DFT results

Q: What does r2SCAN with HSE06 band edges give for a substitutional Cl impurity at the O site in monoclinic lanthanum orthovanadate (site 4e at 0.34 0.61 0.02, in the growth that favours it most) (remark: further charges may be stable)?
A: The defect formation energy E^f for a mid-gap Fermi level is 0.79 eV.

Task: estimate the r2SCAN+rVV10 result for Tl2TmNpSe4 in P2/m (remark: 4f levels left out).
Answer: E$_{form}$ (SOC) -1.412 eV atom⁻¹

Q: What does r2SCAN give for Ti$_2$TaIr$_3$ intermetallic in Pmma?
A: The EFG asymmetry (Ta) is 0.18.

Q: What does HSE06 give for a substitutional Ni impurity at the Si site in amorphous hafnium-silicon-oxygen (16.7 at.% Hf, 16.7 at.% Si and 66.7 at.% O) (mean over sites) (remark: this method missed its lab check; a learned potential made the glass)?
A: The vertical (Franck–Condon) 0 → -1 transition level above the VBM is 3.03 eV, the E$_{CBM}$ − ε$_{vert}$(0→-1) is 2.91 eV, the vertical (Franck–Condon) -1 → -2 transition level above the VBM is 4.27 eV and the E$_{CBM}$ − ε$_{vert}$(-1→-2) is 1.67 eV.

Q: What does r2SCAN + SOC give for p-type carriers in cadmium zinc sulfide (CdZn$_4$S$_5$) in P3m1?
A: The Seebeck coefficient at 900 K and a carrier concentration of 1e+18 cm⁻³ is 638 μV K⁻¹, the Seebeck coefficient at 900 K and a carrier concentration of 1e+19 cm⁻³ is 440 μV K⁻¹, the Seebeck coefficient at 900 K and a carrier concentration of 1e+20 cm⁻³ is 245 μV K⁻¹ and the Seebeck coefficient at 900 K and a carrier concentration of 1e+21 cm⁻³ is 105 μV K⁻¹.

Q: What does HSE06 give for interstitial Sc in scandium niobium oxide (Sc$_{11}$Nb$_3$O$_{24}$) in P1 (remark: further charges may be stable)?
A: The double donor level (2+/1+) above E$_v$ is 3.65 eV and the double donor level (2+/1+) below E$_c$ is 0.88 eV.

Task: estimate the r2SCAN result for the 193Ir Mössbauer spectrum of IrAuSb4 in P21/c.
Answer: nuclear quadrupole splitting of Ir -1.39 mm/s, electric field gradient (EFG) V$_{zz}$ at iridium nuclei -8.16 ×10²¹ V/m² and EFG asymmetry (Ir) 0.80

Q: What does r2SCAN give for amorphous Hf$_{0.32}$Ta$_{0.27}$Bi$_{0.24}$Zr$_{0.17}$O$_x$ (remark: a learned potential made the glass)?
A: The static k value is 21.055.

Q: What does r2SCAN give for a pair made of a substitutional Ba impurity at the Hf site and a substitutional C impurity at the O site in monoclinic hafnium dioxide?
A: The metastable triple donor level (3+/2+) above E$_v$ is 0.83 eV, the metastable donor level (1+/0) above E$_v$ is 2.71 eV and the metastable transition level (3-/4-) above E$_v$ is 3.40 eV.

Q: What does HSE06 + SOC give for BaGe2P2 in P42mc?
A: The Seebeck coefficient at zero doping and T = 600 K is -55 μV K⁻¹.

Q: What does r2SCAN give for palladium gold boride (Pd$_3$Au$_2$B) in Immm?
A: The electric field gradient (EFG) V$_{zz}$ at gold nuclei is -1.51 ×10²¹ V/m², the EFG asymmetry (Au) is 0.26, the size of the Au NMR quadrupolar coupling C$_Q$ is 19.9 MHz and the max. NQR freq. (Au) is 10.1 MHz.

Task: estimate the r2SCAN result for the 193Ir Mössbauer effect in strontium iridium gallium silicide (Sr$_2$Ir$_2$GaSi) in P4mm.
Answer: nuclear quadrupole splitting of Ir 2.27 mm/s, electric field gradient (EFG) V$_{zz}$ at iridium nuclei 14.3 ×10²¹ V/m² and EFG asymmetry (Ir) 0.44

Q: What does r2SCAN with HSE06 band edges give for Cu at an interstitial site in calcite-type magnesium carbonate (in the growth that favours it most) (remark: further charges may be stable)?
A: The defect formation energy ΔH$_D$,q (q = +2, E$_F$ = E$_V$) is -0.61 eV.

Task: estimate the r2SCAN + SOC result for Ni2Pd5Au5 in C2/m.
Answer: anisotropy constant K 0.058 MJ/m³ and E$_{MCA}$ 0.034 meV per magnetic atom

Task: estimate the HSE06 + SOC result for electron carriers in LiSrAl$_3$N$_4$ (strontium lithium aluminum nitride) in P-1.
Answer: maximum S²σ/τ at room temperature 7.8 ×10¹⁰ W/(m K² s)

Task: estimate the r2SCAN+rVV10 result for a hexagonal CdSe(10-10)/Sb$_2$TeSe$_2$(0001) stack.
Answer: potential step due to the interface dipole 0.68 eV